First-principles data

BaCu4SbP2 in P4/mmm by r2SCAN meta-GGA => imaginary part of the interband dielectric function at 3 eV 7.5, imaginary part of the interband dielectric function at 5 eV 7.0